First-principles data

With PBEsol, we obtain for Ti2Pt2SnSi (P-4m2) a shear modulus (Hill average) of 67.59 GPa, a Young's modulus (Hill average) of 178.4 GPa, a highest zone-centre vibration of the computed cell of 340.4 cm⁻¹, an energy of mixing from TiPtSn and TiPtSi in the F-43m structure of 21.61 meV/atom, a Poisson's ratio (Hill average) of 0.320 and a longitudinal speed of sound in a polycrystal of 5.118 km/s.

With SevenNet-0 (machine-learned potential), we obtain for Cs2F6GaRb (R-3, no. 148) a shear modulus (Hill average) of 13.57 GPa, a Young's modulus (Hill average) of 35.58 GPa, an elastic constant C11 of 48.17 GPa, an elastic constant C12 of 20.61 GPa, an elastic constant C13 of 25.12 GPa and an elastic constant C33 of 44.36 GPa.

Calculations on AlInNa2S3Se (P1, no. 1) with PET-OMat-S (machine-learned potential) yield a shear modulus (Hill average) of 11.65 GPa, a Young's modulus (Hill average) of 31.11 GPa, a Poisson's ratio (Hill average) of 0.336, a longitudinal speed of sound in a polycrystal of 4.047 km/s, a transverse speed of sound in a polycrystal of 2.014 km/s and an elastic Debye temperature of 226.4 K.

Calculations on Hf2Pt2AlSb (I-42d) with PBEsol yield a shear modulus (Hill average) of 68.21 GPa, a Young's modulus (Hill average) of 178.0 GPa, an elastic constant C11 of 227.3 GPa, an elastic constant C12 of 116.0 GPa and an elastic constant C13 of 113.8 GPa.

With PET-OMAD-S (machine-learned potential), we obtain for Ba2MgO6Se (Fm-3m, no. 225) a shear modulus (Hill average) of 79.13 GPa, a Young's modulus (Hill average) of 196.6 GPa, an elastic constant C11 of 198.3 GPa, an elastic constant C12 of 91.53 GPa, an elastic constant C44 of 103.0 GPa and a Poisson's ratio (Hill average) of 0.242.

Calculations on Al5P2As2Sb (R3m) with PBEsol yield a shear modulus (Hill average) of 38.83 GPa, a Young's modulus (Hill average) of 98.75 GPa, an elastic constant C11 of 130.9 GPa, an elastic constant C12 of 45.63 GPa and an elastic constant C13 of 38.40 GPa.

Calculations on As4Ga6PSb (Pmm2, no. 25) with PET-OMAD-S (machine-learned potential) yield a shear modulus (Hill average) of 36.01 GPa, a Young's modulus (Hill average) of 90.67 GPa, a Poisson's ratio (Hill average) of 0.259, a Vickers hardness (empirical estimate) of 5.437 GPa, a longitudinal speed of sound in a polycrystal of 4.612 km/s and a transverse speed of sound in a polycrystal of 2.630 km/s.

With PET-OMAD-S (machine-learned potential), we obtain for Ge2S4Sn (C2/m, no. 12) a shear modulus (Hill average) of 25.07 GPa, a Young's modulus (Hill average) of 63.47 GPa, a highest zone-centre vibration of the computed cell of 294.2 cm⁻¹, a Poisson's ratio (Hill average) of 0.266, a longitudinal speed of sound in a polycrystal of 4.260 km/s and a transverse speed of sound in a polycrystal of 2.405 km/s.

Calculations on HgAl4As4S (R3m) with MACE-MPA-0 (machine-learned potential) yield a shear modulus (Hill average) of 28.47 GPa, a Young's modulus (Hill average) of 75.47 GPa, an elastic constant C11 of 115.3 GPa, an elastic constant C12 of 51.50 GPa, an elastic constant C13 of 46.59 GPa and an elastic constant C33 of 129.1 GPa.

Calculations on I6MnNa2Sn (R3, no. 146) with PET-OMat-S (machine-learned potential) yield a shear modulus (Hill average) of 6.93 GPa, a Young's modulus (Hill average) of 18.43 GPa, an elastic constant C11 of 26.60 GPa, an elastic constant C12 of 12.88 GPa, an elastic constant C13 of 13.71 GPa and an elastic constant C33 of 27.54 GPa.

With PBEsol, we obtain for Ba3S8Si2Sr (C2, no. 5) a shear modulus (Hill average) of 16.75 GPa, a Young's modulus (Hill average) of 43.35 GPa, a Poisson's ratio (Hill average) of 0.294, a longitudinal speed of sound in a polycrystal of 3.987 km/s and a transverse speed of sound in a polycrystal of 2.152 km/s.

Calculations on AuKS2 (P4/mbm, no. 127) with SevenNet-0 (machine-learned potential) yield a shear modulus (Hill average) of 7.22 GPa, a Young's modulus (Hill average) of 18.93 GPa, an elastic constant C11 of 23.90 GPa, an elastic constant C12 of 11.55 GPa, an elastic constant C13 of 6.43 GPa and an elastic constant C33 of 61.73 GPa.

Calculations on BrClH2O2Pb2 (P3m1, no. 156) with SevenNet-0 (machine-learned potential) yield a shear modulus (Hill average) of 11.04 GPa, a Young's modulus (Hill average) of 29.92 GPa, an elastic constant C11 of 54.17 GPa, an elastic constant C12 of 28.49 GPa, an elastic constant C13 of 24.04 GPa and an elastic constant C33 of 47.96 GPa.

Calculations on Ag2Al2S3Se (C2, no. 5) with PET-OMAD-S (machine-learned potential) yield a shear modulus (Hill average) of 18.17 GPa, a Young's modulus (Hill average) of 50.01 GPa, a highest zone-centre vibration of the computed cell of 427.9 cm⁻¹, an energy of mixing from AgAlSe2 and AgAlS2 in the I-42d structure of 2.545 meV/atom, a Poisson's ratio (Hill average) of 0.376 and a longitudinal speed of sound in a polycrystal of 4.612 km/s.

Calculations on N5TaTi2W2 (P3m1, no. 156) with MACE-MPA-0 (machine-learned potential) yield a shear modulus (Hill average) of 147.4 GPa, a Young's modulus (Hill average) of 388.8 GPa, an elastic constant C11 of 603.6 GPa, an elastic constant C12 of 241.4 GPa, an elastic constant C13 of 209.1 GPa and an elastic constant C33 of 699.7 GPa.

With PET-MAD-S 1.6 (machine-learned potential), we obtain for ordered Sc2S0.5Se2.5 (C2/m, no. 12) a shear modulus (Hill average) of 32.73 GPa, a Young's modulus (Hill average) of 80.29 GPa, a Poisson's ratio (Hill average) of 0.227, a longitudinal speed of sound in a polycrystal of 4.669 km/s, a transverse speed of sound in a polycrystal of 2.776 km/s and an elastic Debye temperature of 318.5 K.